Calculated properties

Task: estimate the DFT (LDA) result for tetragonal Co4Fe2SiZn (#129) (periodic 2/2 multilayer).
Answer: N(E) within ~0.4 eV of EF 0.721 states/eV per atom, degree of spin polarisation around EF -39.04 %, shear modulus (VRH average) 100.5 GPa, Hill Young's modulus EH 265.0 GPa, maximum site-projected spin moment 2.626 Bohr magnetons and magneto-crystalline anisotropy energy per atom (positive values indicate an easy axis) 0.005 meV/atom